| crystal | space group | theory | width of the hyperbolic region [eV] | interband ε<sub>2</sub> averaged over 800–2500 nm |
|---|---|---|---|---|
| InLa<sub>6</sub>Sb | P4/mmm | DFT (r2SCAN) | 0.00 | 48 |